Calculated properties

the reactant complex of the gas-phase abstraction Ir(EtCp)(cod) + CH3 → Ir(cyclo[C(CH2CH2)CHCHCHCH])(cod) + CH4, doublet; cod: 1,5-cyclooctadiene by ωB97M-V//ωB97X-D3(BJ) (remark: not checked against measurements) -> H_rel (298 K, separated reactants as zero) -2.1 kJ mol⁻¹
substitutional Ru on the Rh site 0.8 Å below the Si-terminated (011) surface of MnP-type RhSi, indexed with b < a < c by r2SCAN+rVV10 on rescaled rev-vdW-DF2 geometries (remark: the same calculation in rev-vdW-DF2 missed its lab check on pure metals) -> ΔE_sub (Ru from Ru(s), Rh to Rh(s)) 0.80 eV, ΔE_seg (this site minus the equivalent site at 3.3 Å depth) 0.20 eV
amorphous In-Ga-Zn oxide (In:Ga:Zn = 5:1:6), interstitial H (charge 0; as H on metal; nearest metals Zn at 1.8 Å, Zn at 1.9 Å, In at 2.1 Å, Zn at 2.1 Å and In at 3.2 Å) by DFT-r2SCAN (remark: not checked against measurements; a learned potential made the glass; the structure isn't a minimum in HSE06; this form is never the stable one in HSE06) -> rms width of the whole ESR spectrum from In, Ga and H hyperfine coupling 17.2 mT, standard deviation σ of the entire In, Ga and H hyperfine pattern in ESR after removing the nucleus with the largest contribution 12.2 mT, spin PR (fraction of the ~160-atom supercell) 0.052
hydrogenated amorphous silicon carbon nitride (SiCN:H) with 39 at.% H (model composition Si36N22C28H54), reaction Si-C + HCl → Si-Cl + H-C of one molecule with one Si-C bond, one typical bond, r(Si–C) = 1.91 Å, CN(attacked Si) = 1 N + 3 C, CN(leaving C) = 4 Si, θ at C = 99°, 102°, 108° relative to the bond by r2SCAN+rVV10 (remark: this method missed its lab check on reaction energies; the glass is a bond-switching model; the molecule splits at another bond first) -> ΔG_rxn (25 °C, each gas at 1 bar) 0.91 eV, ΔG_rxn (400 °C, each gas at 1 bar) 1.51 eV, ΔG_rxn (900 °C, each gas at 1 bar) 2.27 eV
α-quartz SiO2 [P3221], B on Si's site next to B on Si's site, charge -1, C1 symmetry, local vibrational mode: the highest of 3, in a phonon gap by DFT-r2SCAN (remark: its lab check passed, but had no case like this) -> harmonic isotope shift for ¹¹B → ¹⁰B at both B atoms of the defect 20.5 cm-1, harmonic frequency shift Δω for ³⁰Si substituting for ²⁸Si at one neighbouring silicon site -4.1 cm-1
gas-phase dissociative ionization e⁻ + NHEt → CH2=NH + CH3⁺ + 2 e⁻, parent molecule: ethylaminyl radical by r2SCAN-D4//ωB97X-D3(BJ) (remark: not checked against measurements) -> thermochemical threshold E_th(0 K) 11.09 eV
PtO/Pt(111) by rev-vdW-DF2 (remark: this method missed its lab check on binding energies) -> harmonic-oscillator adsorption free energy at 10 Pa, 200 °C -2.80 eV, harmonic-oscillator adsorption free energy at 10 Pa, 300 °C -2.55 eV, harmonic-oscillator adsorption free energy at 10 Pa, 400 °C -2.29 eV
*SiHCl → *SiCl + *H over W(110) by rev-vdW-DF2 -> Si-H bond length in the transition state (breaking bond) 1.95 Å, imaginary frequency of the transition state (magnitude, rigid slab) 423 cm-1, q_Bader(ads) at the TS -0.50 e, zero-point energy correction to the forward activation energy -0.05 eV
C [Fd-3m, cubic], Fe_C by r2SCAN with HSE06 band edges (remark: this method missed its lab check) -> most positive stable charge state 1 e, lowest thermodynamically stable charge state -1 e
clean TiN (100) facet, reaction SiMe3Cl → C3H8ClSi* + H* (by C-H scission, with the H going to the surface's N; SiMe3Cl = chlorotrimethylsilane), surface cell area 1.16 nm² by r2SCAN+rVV10 (remark: its electronic state is in doubt) -> Bader charge of the reacting Ti atom at the transition state 1.86 e, Bader charge of the reacting N atom at the transition state -1.74 e, Bader charge of the reacting C atom at the transition state -1.20 e, Bader charge of the reacting H atom at the transition state 0.34 e
the reaction OH* → H* + O* on Si-terminated CoSi2(111) by optB88-vdW//rev-vdW-DF2 (remark: not checked against measurements) -> reaction energy relative to isolated adsorbed species, without coadsorbate interactions 0.21 eV
amorphous silicon oxycarbide with 9% C and no H (modelled as Si42C10O64), one He atom by PBE0-D3(BJ) on r2SCAN+rVV10 geometries (remark: not checked against measurements; the glass is a bond-switching model) -> E_sol (most stable site, vs. free gas, < 0 if bound, median of 5 cells) -0.05 eV
NiSi [Pnma, orthorhombic], migration of the Mn interstitial, cell setting with b < a < c by optB86b-vdW on r2SCAN geometries (remark: not checked against measurements) -> activation energy for migration in the [010] direction 2.51 eV, in-plane migration barrier, (100) plane 2.95 eV, upper limit on the migration energy for diffusion in all three dimensions 3.02 eV, solution energy at the highest saddle point, relative to bulk Mn 3.57 eV, energy of the true interstitial relative to the lowest-energy configuration, in which it occupies a host site 1.17 eV, migration barrier for purely interstitial diffusion, without occupying a host lattice site 1.77 eV
gaseous AuMe(thf), thf: tetrahydrofuran by PBE0-D3(BJ) -> d(Au-C), centre to ligand 1.998 Å, d(Au-O), centre to ligand 2.212 Å, intrinsic atomic orbital (IAO) charge of the central Au atom 0.21 e, net Bader charge on the Au center 0.07 e
dipolar dissociation (DD) channel e⁻ + GeH(OH)2 → H⁻ + [Ge(OH)2]⁺ + e⁻ (gas phase) by PBE0-D3(BJ)//ωB97X-D3(BJ) (remark: not checked against measurements) -> thermochemical threshold E_th(0 K) 10.10 eV
gaseous Ti(NHMe)3, name: tris(methylamido)titanium by ωB97M-V//ωB97X-D3(BJ) (remark: not checked against measurements) -> adiabatic ionisation potential (AIP) 5.94 eV